Calculated properties

Q: What does PBEsol give for cubic Mo3 N4 (211) (space group Pm-3m, No. 221) (remark: perhaps lowered by a distortion)?
A: The γ_surf is 1.24 J/m^2.

Q: What does r2SCAN+rVV10 give for tetragonal Ga2 S2 Se2 Zn1 (space group P-42m, No. 111)?
A: The D_calc is 4.61 g/cm³, the E_hull (compound itself excluded from the hull) is 18 meV per atom and the E_coh per atom is 3.57 eV atom⁻¹.

Q: What does r2SCAN+rVV10 give for K16Hg5Te8 (space group P4/mmm)?
A: The V/N is 37.7 A^3/atom.

Q: What does r2SCAN+rVV10 give for PbY7Bi8Te24 (space group R3m)?
A: The bulk modulus K is 28 GPa.